Simulation summary

According to r2SCAN, from the optical spectrum, Pd₂PtCd₂In intermetallic in Pmc2₁, #26 has a ħω_p (Drude) of 6.14 eV.
At the r2SCAN level, Sr3Ta2O8 in I41/a shows an elastic shear modulus of 52 GPa and a Young's modulus of 135 GPa.
According to r2SCAN, In2Sn5Ir4Te6 in P1 has a net spin moment of 0.00 μB/atom.
According to r2SCAN with independent particles and HSE06's gap, YSiHBrF3 in P2/m has an electronic contribution to the relative permittivity at the independent-particle level of 2.89, a maximum theoretical power conversion efficiency (PCE) of a solar absorber layer 500 nm thick of 2.1 % and an optical absorption coefficient α at 589 nm of 0.00 per μm.
At the r2SCAN level, the molybdenum gallium silicide MoGaSi in Fdd2, #43 shows a bulk elastic modulus of 189 GPa.
At the r2SCAN level, the manganese cobalt boride MnCoB₂ in Pmc2₁, #26 shows a bulk elastic modulus of 256 GPa.
According to r2SCAN, AlAsGe₂Si₂ in P3m1, #156 has a ΔE_f of -0.15 eV per atom.
According to r2SCAN, CdIr2Se4 in C2/m has an elastic shear modulus of 22 GPa and a Young's modulus of 60 GPa.
According to r2SCAN, Cu₂La₃O₄Se₂ in I4/mmm, #139 (spin-orbit: if heavy) has a ρ(300 K) for 8 nm × 8 nm wire (r2SCAN, SOC-corrected where applicable) of 90.1 μΩ-cm.
At the r2SCAN level, Ag2AuSb in I4/mmm shows a bulk elastic modulus of 95 GPa.
At the r2SCAN level, BCsO₄Ti in F-43m, #216 shows an elastic shear modulus of 55 GPa and a Young's modulus of 145 GPa.
According to r2SCAN, TiW₆Re₃ intermetallic in P4/nmm, #129 has a computed band gap E_g of 0.00 eV.
At the HSE06 level, BBe₂CuS₄ in P-42m, #111 shows a maximum directional lattice thermal conductivity κ_lat at T = 300 K (BTE with HSE06 force constants) of 21.14 W/(m·K).
According to r2SCAN+U, the lanthanum copper gallium oxide La₃Cu₂GaO₉ in P-3c1, #165 has a theoretical density of 7.19 g/cc and a decomposition energy (negative if stable) of 27 meV/atom.
At the r2SCAN level, the calcium indium oxide CaInO in P4/mmm, #123 shows a net spin moment of 0.00 μB/atom.
According to r2SCAN, the tantalum molybdenum cobalt boride Ta₂MoCo₂₀B₆ in Fm-3m, #225 has a mean atomic volume of 10.0 A^3/atom.
According to r2SCAN+rVV10, the tantalum nitride Ta₃N₂ in R-3m, #166 has a ΔE_f of -0.98 eV per atom.
At the r2SCAN+DMFT at 600 K with no U on the anions level, the calcium titanium nitride Ca₄Ti₅N₉ in C2/m, #12 (double counting: following, bands: r2scan, kelvin: 600, wavelength: 5000) shows an E_g from paramagnetic DMFT optics of 0.0 eV, a R(5000 nm) from DMFT of 79 %, an α_DMFT(λ = 5000 nm) of 22.0 per μm, a DMFT optical conductivity integrated up to 0.5 eV, normalized to the band-structure value of 99 %, a solar-weighted absorptance of a smooth, flat surface from dynamical mean-field theory of 72 % and a T_vis of a 10 nm metal film from DMFT of 68 %.
At the r2SCAN+rVV10 level, the potassium scandium sulfide KScS₂ in R-3m, #166 shows a net spin moment of 0.00 μB/atom.
At the r2SCAN level, the manganese aluminum germanide Mn₃Al₄Ge₂ in C2, #5 shows a ΔE_f of -0.14 eV per atom.
According to r2SCAN, INaO₃ in Pnma, #62 has an electronic part of the relative permittivity at the r²SCAN level of 3.21.
At the r2SCAN+rVV10 level, O₄SSi in Pnma, #62 shows a ΔE_f of -1.96 eV per atom.
At the r2SCAN+rVV10 with independent particles and HSE06's gap, at long wavelengths level, the cesium gallium tin sulfide CsGaSnS₄ in P2/c, #13 shows a Δn(ω→0) in the IPA of 0.012 and an index of refraction n(λ → ∞) at the independent-particle level of 2.08.
At the Boltzmann equation in PET-OMat, on a structure that the potential relaxed and DFT didn't level, the cobalt manganese oxide CoMn₄O₅ in P4₁, #76 (temperature: 300) shows an average κ_L at 300 K (MLIP, BTE) of 10.43 W/(m·K), a largest principal value of the lattice thermal conductivity tensor at 300 K (machine learning interatomic potential, phonon BTE) of 11.29 W/(m·K), a lattice thermal conductivity along the least conductive direction at 300 K (BTE, machine-learned potential) of 10.00 W/(m·K), a ratio of largest to smallest principal lattice thermal conductivity at 300 K from the phonon Boltzmann equation with a machine-learnt potential of 1.13, an isotopically pure mean κ_L at 300 K (MLIP, BTE) of 10.43 W/(m·K) and an average phonon broadening relative to mode frequency at 300 K from the BTE with a machine-learning force field of 3.88 %.